First-principles data

formula & space group & case & functional & remark & result & measured \\
\hline
antifluorite Na$_{2}$Se & Fm$\bar{3}$m & - & PBEsol & - & cell parameter a 6.762 Å; crystal density 2.684 g/cm^3; avg. NN distance r$_{NN}$ 2.928 Å; average bond length from Se to its 8 closest atoms 2.928 Å & a = 6.823 Å (antifluorite), density 2.625 g/cm³ (283 K) \\
AgInMnTe$_{3}$ & P1 & - & r2SCAN & - & highest spin moment of any atom 4.461 Bohr magnetons & - \\
O$_{6}$SeSr$_{2}$Zn & Fm$\bar{3}$m & - & MACE-MPA-0+D3(BJ) (machine-learned potential) & - & Poisson's ratio (Hill) 0.261; longitudinal sound speed in the polycrystalline material 6.458 km/s; shear sound speed (polycrystalline) 3.671 km/s; θ$_{D}$^el 531.9 K & - \\
CS2 & Cmce & at 6 GPa & HSE06+D3 & - & longest C bond length in the first coordination shell 1.537 Å; relative change in volume ΔV/V$_{0}$ -35.74 % & - \\
Tl2PbGeBr6 & R3 & - & DD-PBE0 & - & theoretical electronic band gap 3.31 eV & - \\
Al$_{3}$As$_{4}$B$_{3}$Sb$_{2}$ & P3m1 & - & SG4 & without LO-TO splitting & highest optical phonon frequency at Γ 617 1/cm & - \\
AgAl$_{2}$Zn$_{4}$ & C2/m & - & PBEsol & - & crystal density 6.406 g/cm^3; avg. NN distance r$_{NN}$ 2.601 Å; cell parameter a 8.226 Å; b 6.594 Å; c lattice constant 5.044 Å; interaxial angle β in the conventional cell 126.7 ° & - \\
Cr$_{3}$N & P6$_{3}$22 & - & LDA & - & density of states within about 0.2 eV of the Fermi energy 0.946 states/eV per atom & - \\
Ti2TaMo3 & P2/m & - & r2SCAN & - & enthalpy of formation -0.07 eV/atom & - \\
FNiO$_{2}$ & C222$_{1}$ & - & r2SCAN & - & softest optical mode frequency at q = 0 (negative if unstable) 146.9 1/cm & - \\
AgGaSe2 & P-4m2 & - & PBEsol & - & enthalpy of formation -0.38 eV/atom & AgGaSe2 (I-42d): formation enthalpy -239.4 kJ/mol, or -0.6203 eV/atom (298 K, EMF) \\
HfMgSc & I4mm & - & HSE06 & - & density of states within about 0.2 eV of the Fermi energy 0.414 states/eV per atom; Fermi velocity averaged over the Fermi surface 4.531 10⁵ m/s & - \\
HgPRb & P4/nmm & - & HSE06 & - & theoretical electronic band gap 0.00 eV & - \\
Cu$_{2}$MgSe$_{2}$SiTe$_{2}$ & C2 & - & HSE06 & doubtful: it includes the strain energy of another functional's geometry & enthalpy of formation -0.54 eV/atom & - \\
Sc4BiSb3Se4 & I4mm & - & SCAN & - & theoretical electronic band gap 0.00 eV & - \\
AlAs$_{2}$Ga$_{2}$Sb & Cm & - & PBEsol & - & enthalpy of formation -0.26 eV/atom & - \\
AlBP$_{2}$ & P3m1 & - & SCAN & - & theoretical minimum direct band gap 1.298 eV & - \\
LiPSe$_{4}$Zn & I$\bar{4}$ & - & LDA & - & reciprocal of the direction-averaged inverse hole effective mass 0.634 m_e & - \\
ordered Ba$_{0.5}$Sr$_{1.5}$N$_{2}$Cl & P1 & - & PET-OMAD-S (machine-learned potential) & - & volume per atom 20.2 Å^3/atom & - \\
Ru$_{3}$TaTi$_{2}$ & P4/mmm & - & LDA & doubtful: it includes the strain energy of another functional's geometry & enthalpy of formation -0.58 eV/atom & - \\
Ba2CuAl2 & R-3m & - & r2SCAN+SOC & - & density of states within about 0.2 eV of the Fermi energy 0.847 states/eV per atom & - \\
CaPb2SnTe4 & P4/mmm & on the lattice of SrPb2SnTe4 & r2SCAN & - & softest optical mode frequency at q = 0 (negative if unstable) -57.88 1/cm & - \\
CuNb$_{3}$Ru$_{2}$ & P4/mmm & - & PBEsol & - & theoretical electronic band gap 0.00 eV & - \\
Ag$_{3}$Pd$_{5}$ & Cmmm & - & HSE06 & - & enthalpy of formation -0.09 eV/atom & - \\